First-principles data

ordered AlP0.5As0.25Sb0.25(11-20) [R3m, #160] (film 10.1 angstroms in thickness) was studied in hybrid DFT (HSE06), where its theoretical smallest direct gap equals 1.491 eV. Within HSE06@PBE, calcium nitride hydride (Ca2NH) [P-3m1, #164] is found to have a theoretical smallest direct gap of 3.023 eV.